First-principles data

r2SCAN+rVV10 predicts that the reaction Hf(NMe2)4 → C8H23HfN4* + H* (by C-H scission; Hf(NMe2)4 = tetrakis(dimethylamido)hafnium) at a full inhibitor layer of butanethiol (bound by BuSH → C4H9* + S* + ½ H2; 2.7 per nm²), less one molecule per cell, on bare tungsten(110) (1.48 nm² supercell) (remark: an unconfirmed saddle) has a reacting C-H distance at the transition state of 1.55 Å, a reacting H-W distance at the transition state of 1.82 Å and a reacting C-W distance at the transition state of 2.55 Å.